PBEsol predicts that TiV2MoO6 [R3] has a lowest zone-center optical phonon frequency (negative if imaginary) of 156.8 cm⁻¹.
HSE06+D3(BJ) gives Mo3Se7TaTe [P3m1, trigonal] a lowest zone-center optical phonon frequency (negative if imaginary) of 22.11 cm⁻¹.